DFT results

NiCu5Al2 (space group R-3m), -3% equibiaxial strain in (11-20), other strain components zero
functional: EAM (force field)
energy relative to the unstrained structure: 20.23 meV atom⁻¹
mean in-plane stress σ∥ (positive = tensile): -8.505 GPa